DFT results

Formula; Case; Functional; Remark; Thermodynamic energy threshold E_thr at 0 K [eV]
gas-phase dissociative ionization e⁻ + IrMe → Ir⁺ + CH3 + 2 e⁻; -; CCSD(T)//ωB97X-D3(BJ); "not checked against measurements; a ground state's spin is unsure"; 11.54
gas-phase dissociative ionization e⁻ + tBu → CMe2⁺ + CH3 + 2 e⁻; parent molecule: tert-butyl radical; ωB97M-V//ωB97X-D3(BJ); not checked against measurements; 11.49
gas-phase dissociative ionization e⁻ + TiCl(OEt) → Ti(OEt)⁺ + Cl + 2 e⁻; -; B2GP-PLYP-D3(BJ)//ωB97X-D3(BJ); not checked against measurements; 11.29
the gas-phase dissociative electron attachment e⁻ + SiMe3(NH2) → SiMe3 + NH2⁻; -; r²SCAN-D4//ωB97X-D3(BJ); not checked against measurements; 3.81